Calculated properties

Compound	Symmetry	Method	Result	expt.
CsBaF3	R3c	r2SCAN+rVV10	density ρ 4.50 g/cc; E_hull (compound itself excluded from the hull) 72 meV per atom; cohesive energy 4.76 eV per atom	-
PaCoGe	F-43m	r2SCAN	density ρ 10.56 g/cc; cohesive energy 5.52 eV per atom	-
K2MgGeS4	I-42m	r2SCAN+rVV10	density ρ 2.70 g/cc; E_hull (compound itself excluded from the hull) 12 meV per atom; cohesive energy 3.75 eV per atom	-
BeSb2	I41/amd	r2SCAN	density ρ 5.35 g/cc; E_hull (compound itself excluded from the hull) -6 meV per atom; density of states at the Fermi energy 0.02 per eV per atom	-
Li6NiN3	Cm	r2SCAN	density ρ 2.51 g/cc; cohesive energy 3.16 eV per atom	-
auric oxide	Fdd2	r2SCAN	density ρ 11.08 g/cc; E_hull (compound itself excluded from the hull) -51 meV per atom; cohesive energy 3.22 eV per atom	density 11.33 g/cm³
zirconium(IV) sulfide	P63mc	r2SCAN+rVV10	density ρ 3.72 g/cc; E_hull (compound itself excluded from the hull) -51 meV per atom; cohesive energy 5.84 eV per atom	ZrS2 (P-3m1): cohesive energy 5.98 eV per atom (heats of formation); ZrS2 (phase not stated): density 3.87 g/cm³ (hexagonal)
Li5Ni6Cu9	R-3m	r2SCAN	density ρ 7.08 g/cc; E_hull (compound itself excluded from the hull) 59 meV per atom; cohesive energy 3.49 eV per atom; density of states at the Fermi energy 0.49 per eV per atom	-